Simulation summary

At the PET-OMat-S (machine-learned potential) level, a (100)-oriented surface of BPSe<sub>4</sub> in I-4, #82 (film thickness 11.2 Å) shows a surface energy per unit area of 0.17 J/m².

At the HSE12s level, the (10-10) surface of ZrCu2Sn in P63/mmc (11.1 Å film) (remark: doubtful: it includes the strain energy of another functional's geometry) shows a surface energy per unit area of 1.79 J/m².

According to MS-PBEl, a (100)-oriented surface of Pd<sub>2</sub>ThGe<sub>2</sub> in I4/mmm, #139 (film thickness 4.3 Å) (remark: doubtful: it includes the strain energy of another functional's geometry) has a surface energy per unit area of 1.36 J/m².

According to r2SCAN, a (001)-oriented surface of Ga<sub>2</sub>Ni<sub>5</sub>Pt<sub>2</sub> in C2/m, #12 (film thickness 11.0 Å) has a surface energy per unit area of 1.71 J/m².

At the MS-PBEl level, the (11-20) surface of Au2Sb in P63/mmc (8.3 Å film) (remark: doubtful: it includes the strain energy of another functional's geometry) shows a surface energy per unit area of 0.77 J/m².

At the PBEsol level, a (10-10)-oriented surface of Ba<sub>3</sub>Se<sub>2</sub>Po in P-3m1, #164 (film thickness 12.3 Å) shows a surface energy per unit area of 0.80 J/m².

At the PBEsol level, the (010) surface of Y2Ni3B6 in Cmmm (12.9 Å film) shows a surface energy per unit area of 3.04 J/m².

At the r2SCAN level, a (11-20)-oriented surface of Al<sub>4</sub>GaAg<sub>2</sub> in R-3m, #166 (film thickness 4.5 Å) shows a surface energy per unit area of 0.91 J/m².

According to mBEEF, a (10-10)-oriented surface of Hg<sub>3</sub>Yb in P6<sub>3</sub>/mmc, #194 (film thickness 11.2 Å) (remark: doubtful: it includes the strain energy of another functional's geometry) has a surface energy per unit area of 0.47 J/m².

At the r²SCAN+D3(BJ)-ATM+SOC level, a (100)-oriented surface of AlGaAu<sub>2</sub>Ba in I-4m2, #119 (film thickness 6.7 Å) shows a surface energy per unit area of 0.99 J/m².

At the LDA level, a (110)-oriented surface of PdAsO<sub>4</sub> in I4<sub>1</sub>md, #109 (film thickness 6.9 Å) (remark: doubtful: it includes the strain energy of another functional's geometry) shows a surface energy per unit area of 0.83 J/m².

At the r2SCAN level, the (010) surface of Pt5NiGeSi2 in Amm2 (11.5 Å film) shows a surface energy per unit area of 1.52 J/m².

At the SOGGA level, the (100) surface of NaMg2AlSe4 in I-42m (6.3 Å film) (remark: doubtful: it includes the strain energy of another functional's geometry) shows a surface energy per unit area of 0.58 J/m².

At the r2SCAN level, a (100)-oriented surface of CuAgSb in P4/nmm, #129 (film thickness 12.5 Å) shows a surface energy per unit area of 0.70 J/m².

At the r2SCAN level, a (110)-oriented surface of InMoHf<sub>2</sub> in P4/mmm, #123 (film thickness 4.8 Å) shows a surface energy per unit area of 1.88 J/m².

According to PBEsol, a (10-10)-oriented surface of Al<sub>3</sub>ZnSc<sub>3</sub>Ge<sub>2</sub> in P-62m, #189 (film thickness 17.6 Å) has a surface energy per unit area of 1.33 J/m².

According to HSE06, a (001)-oriented surface of Te in Pm-3m, #221 (film thickness 9.5 Å) (remark: doubtful: it includes the strain energy of another functional's geometry) has a surface energy per unit area of 0.11 J/m².

At the MACE-MPA-0+D3(BJ) (machine-learned potential) level, the (100) surface of BaCaPb in P4/nmm (10.5 Å film) shows a surface energy per unit area of 0.66 J/m².

According to r2SCAN, a (100)-oriented surface of Ga<sub>6</sub>Mg<sub>2</sub>Ba in Immm, #71 (film thickness 8.6 Å) has a surface energy per unit area of 0.81 J/m².

At the OFR2 level, a (11-20)-oriented surface of InCuO<sub>3</sub> in R3m, #160 (film thickness 10.2 Å) (remark: doubtful: it includes the strain energy of another functional's geometry) shows a surface energy per unit area of 0.79 J/m².

At the HSE06 level, a (110)-oriented surface of GaCu<sub>2</sub>Mn in Fm-3m, #225 (film thickness 6.2 Å) (remark: doubtful: it includes the strain energy of another functional's geometry) shows a surface energy per unit area of 1.19 J/m².

According to PET-MAD-S 1.6 (machine-learned potential), the (100) surface of Ag2CdSiS4 in I-42m (13.8 Å film) has a surface energy per unit area of 0.72 J/m².

At the vdW-DF3-opt2 level, the (010) surface of Sc5AlN6 in Cmmm (6.6 Å film) (remark: doubtful: it includes the strain energy of another functional's geometry) shows a surface energy per unit area of 1.38 J/m².

According to PBEsol+D3(BJ), a (11-20)-oriented surface of Mg<sub>4</sub>SeTe<sub>3</sub> in R3m, #160 (film thickness 6.7 Å) (remark: doubtful: it includes the strain energy of another functional's geometry) has a surface energy per unit area of 0.62 J/m².

At the HSE06 level, a (100)-oriented surface of Sc<sub>3</sub>As<sub>2</sub>Se in Immm, #71 (film thickness 7.6 Å) (remark: doubtful: it includes the strain energy of another functional's geometry) shows a surface energy per unit area of 1.31 J/m².

According to HSEsol, a (110)-oriented surface of Rh<sub>2</sub>HfLa in P4/mmm, #123 (film thickness 6.9 Å) (remark: doubtful: it includes the strain energy of another functional's geometry) has a surface energy per unit area of 1.31 J/m².

According to r²SCAN+SOC, a (001)-oriented surface of TaZr<sub>4</sub>N<sub>4</sub> in I4/m, #87 (film thickness 4.6 Å) has a surface energy per unit area of 1.70 J/m².

At the r²SCAN+rVV10 level, a (11-20)-oriented surface of CuNiCo<sub>5</sub> in R3m, #160 (film thickness 6.1 Å) (remark: doubtful: it includes the strain energy of another functional's geometry) shows a surface energy per unit area of 2.77 J/m².

At the HSE03 level, a (110)-oriented surface of Cs<sub>2</sub>GeBr<sub>6</sub> in Fm-3m, #225 (film thickness 3.8 Å) (remark: doubtful: it includes the strain energy of another functional's geometry) shows a surface energy per unit area of 0.10 J/m².

According to r2SCAN, a (110)-oriented surface of Ca<sub>8</sub>Sr<sub>4</sub>Ba in C2/m, #12 (film thickness 5.2 Å) has a surface energy per unit area of 0.46 J/m².

At the WC level, a (0001)-oriented surface of trigonal Cs2TaBr6 in P-3m1, #164 (18.8 Å film) shows a surface energy per unit area of 0.05 J/m².

According to r2SCAN, a (010)-oriented surface of PdCsTe in C2/m, #12 (film thickness 4.6 Å) has a surface energy per unit area of 0.54 J/m².